Computed values

Li2CuAsS4 (I-42m) | PBEsol | mean atomic volume: 19 Å^3/atom